DFT results

GaAlO3 (Cm), +2.4% shear strain between [001] and [010] | DFT-PBE | harmonic average of the effective mass of holes over crystal directions 3.382 m_e | strain energy per atom 0.914 meV per atom | σ_shear 1.181 GPa
MgPd6Au (P4/mmm) | DFT-PBEsol | mean density of states in a window of roughly ±0.2 eV centred on E_F 1.043 states/eV per atom